With r²SCAN, we obtain for tetragonal Ge2Ru2Sr (space group No. 139) a net spin moment of 0.00 μ_B/atom.
With r²SCAN, we obtain for cubic Co2SiTa3 (space group No. 227) a V/N of 14.2 Å³/atom.
With DD-RSH-CAM with spin-orbit coupling, we obtain for tetragonal BeHgTe2 (space group No. 122) a theoretical electronic band gap of 1.81 eV.
With r²SCAN, we obtain for hexagonal AlLa3S7Ti (space group No. 173) a ΔH_f of -2.14 eV per atom.
Calculations on the (010) surface of CsLiZn2Al2Te6 (space group C2221) with r2SCAN+rVV10 yield a semi-local DFT ionization potential (IP) of 1.16 eV and a CBM depth below vacuum (semi-local functional) of -0.23 eV.
Calculations on monoclinic GaAsO4 (gallium orthoarsenate) (space group No. 13) with r2SCAN+rVV10 yield a shear elastic modulus of 125 GPa and a Young's modulus E of 320 GPa.
Calculations on rhombohedral ordered Ta0.8Nb0.2Re (space group No. 166) with r²SCAN yield a calculated density of 17.92 g/cm^3, an E_hull (compound itself excluded from the hull) of 0 meV per atom, a cohesive energy of 8.07 eV per atom and a density of states at the Fermi level of 0.22 per eV per atom.
Calculations on rhombohedral Al2NiSe (space group No. 166) with r²SCAN yield a calculated density of 4.42 g/cm^3, an E_hull (compound itself excluded from the hull) of 200 meV per atom, a cohesive energy of 4.19 eV per atom and a density of states at the Fermi level of 0.46 per eV per atom.
Calculations on monoclinic NSc5Se5 (space group No. 12) with PBEsol yield a V/N of 19.6 Å³/atom.
Calculations on monoclinic GeS7Sb4 (space group No. 12) with vdW-DF-cx yield a V/N of 23.4 Å³/atom.
With HSE06, we obtain for GdHg3Cd12PS15 (space group R3m) a theoretical electronic band gap of 1.72 eV.
With GW (G₀W₀@r2SCAN), we obtain for antifluorite dipotassium oxide a theoretical electronic band gap of 3.75 eV.
Calculations on Cs3Ga9Al4As10 (space group Pm-3) with r2SCAN+rVV10 yield a shear elastic modulus of 35 GPa and a Young's modulus E of 87 GPa.
Calculations on an orthorhombic Mn3N(010) slab (space group No. 65) with r²SCAN yield a r2SCAN E_ads(H2O, molecular) of -0.35 eV.
Calculations on the (0001) surface of Pd2Pt2Cu (space group P-3m1) (slab: large) with r²SCAN yield an energy of adsorption of H2O (r²SCAN meta-GGA) of -0.35 eV.
Calculations on Ti2RuIr2Ge2 (space group R3m) with r²SCAN yield a V/N of 15.4 Å³/atom.
With r²SCAN, we obtain for He_i in hexagonal Zr3N4 (zirconium(IV) nitride) (space group No. 176) a binding energy of a single interstitial He atom of -0.06 eV, a volume occupied by a single inserted He atom of 1.0 Å^3 and a M_tot(host cell + one He atom) − M_tot(host cell) of 0.00 μB.
With r²SCAN, we obtain for monoclinic CdCu2Se8Si3 (space group No. 5) a bulk modulus B of 39 GPa.
Calculations on triclinic O32Sb12Ta3V (space group No. 1) with r²SCAN yield a calculated density of 6.75 g/cm^3, an E_hull (compound itself excluded from the hull) of 14 meV per atom and a cohesive energy of 4.99 eV per atom.
With r²SCAN, we obtain for ScInO2 (space group R-3m) a calculated density of 5.57 g/cm^3, an E_hull (compound itself excluded from the hull) of 95 meV per atom, a cohesive energy of 5.73 eV per atom and a density of states at the Fermi level of 0.05 per eV per atom.
Calculations on orthorhombic LiNNi (space group No. 26) with r²SCAN yield a V/N of 12.7 Å³/atom.
With r²SCAN, we obtain for orthorhombic Al2La2OsPt (space group No. 26) a net spin moment of 0.00 μ_B/atom.
Calculations on a monoclinic Al19Cu6Se32(100) slab (space group No. 8) with r²SCAN yield a r²SCAN adsorption energy of F of -2.72 eV.
With r2SCAN+rVV10, we obtain for rhombohedral Al3O16TlV4 (space group No. 148) a shear elastic modulus of 25 GPa and a Young's modulus E of 66 GPa.